{"formula": "AlNiIrY2", "sg": "No. 44", "case": "neutral Ni vacancy, 30-atom host supercell, chemical potentials taken from the elemental phases", "xc": "HSE06", "remark": "doubtful: it includes the strain energy of another functional's geometry", "E_form [eV]": 1.71}
{"formula": "Ga3InPt4Y2", "sg": "No. 115", "xc": "TM", "density of states within about 0.4 eV of the Fermi energy [states/eV per atom]": 0.505}
{"formula": "MoTa(110) surface", "sg": "No. 139", "case": "thickness t = 14.4 Å", "xc": "r2SCAN+SOC", "work function φ [eV]": 4.01}
{"formula": "Mo3Ge4Si2", "sg": "No. 12", "case": "Ge-site As (next to 3 Ge, 5 Mo and 2 Si), site fraction 1/12", "xc": "PBEsol", "density of states within about 0.4 eV of the Fermi energy [states/eV per atom]": 0.220}
{"formula": "Na3BrI2", "sg": "Immm", "case": "(001) surface, 13.3 Å film", "xc": "rSCAN", "remark": "doubtful: it includes the strain energy of another functional's geometry", "surface energy γ [J/m2]": 0.20}
{"formula": "Cu3AgPb2Te6", "sg": "P1", "xc": "PET-MAD-S 1.6 (machine-learned potential)", "polycrystalline shear wave velocity [km s⁻¹]": 1.258, "θ_D^el [K]": 134.5}
{"formula": "TaV5W6", "case": "(001) film, about 13 Å thick ({110} on the underlying cubic axes), with Nb for the outermost V", "xc": "HSE06", "density of states within about 0.2 eV of the Fermi energy [states/eV per atom]": 0.616}
{"formula": "ordered In0.4Al0.6As", "sg": "No. 8", "case": "neutral In-on-Al antisite defect (site 3 of 3), 30-atom host supercell, chemical potentials taken from the elemental phases", "xc": "PBEsol", "E_form [eV]": 0.52}
{"formula": "ZrY2MgO6", "sg": "No. 14", "case": "neutral O vacancy (site 3 of 3), 40-atom host supercell, chemical potentials taken from the elemental phases", "xc": "HSE06", "remark": "doubtful: it includes the strain energy of another functional's geometry", "E_form [eV]": 6.83}
{"formula": "Hg2Ag4Ge2PS7", "sg": "No. 8", "case": "far configuration", "xc": "HSE06", "remark": "doubtful: it includes the strain energy of another functional's geometry", "E_int of the pair (< 0 for attraction) [eV]": -0.058}
{"formula": "Co3Fe5V8Ta8", "sg": "No. 89", "xc": "HSE06", "mean atomic volume [Å3/atom]": 13.9}
{"formula": "GaTa5B2", "sg": "No. 69", "case": "neutral Ga-on-Ta antisite defect (14-fold site), 32-atom host supercell, chemical potentials taken from the elemental phases", "xc": "LDA", "remark": "doubtful: it includes the strain energy of another functional's geometry", "E_form [eV]": 1.47}
{"formula": "Ca2AuO2Cl", "sg": "R-3m", "xc": "TM", "mean atomic volume [Å3/atom]": 18.9}
{"formula": "Zr2SiGeO8", "sg": "I-4m2", "xc": "r2SCAN", "VRH shear modulus G [GPa]": 97.98, "polycrystalline Young's modulus (Hill) [GPa]": 255.8, "elastic stiffness c11 [GPa]": 393.3, "elastic stiffness c12 [GPa]": 76.82, "elastic stiffness c13 [GPa]": 149.6, "elastic stiffness c33 [GPa]": 456.7}
{"formula": "body-centered cubic Au", "case": "substitutional Nb dopant, site fraction 1/32", "xc": "r2SCAN+D3(BJ)-ATM", "density of states within about 0.4 eV of the Fermi energy [states/eV per atom]": 0.336}
{"formula": "tavorite-type CoLiSO4F", "case": "Co-site Mn (site 1 of 2), site fraction 1/4", "xc": "r2SCAN+rVV10", "substitution energy E_sub [eV]": -1.90}